DFT results

Within WC, HfTiAg (P4/mmm) is found to have a DOS within ~0.2 eV of EF of 0.520 states/eV per atom.
Within PET-MAD-S 1.6 (machine-learned potential), Zr3NbC2N2 (R-3m) is found to have a wavenumber of the lowest-lying optical phonon at the Brillouin zone centre (negative if imaginary) of 117.5 cm^-1.